Calculated properties

| Formula | Space group | Case | Theory | Surface energy [J m⁻²] |
|---|---|---|---|---|
| In7La3Pt4 | C2/m, #12 | (001)-oriented surface | r2SCAN+rVV10 | 1.15 |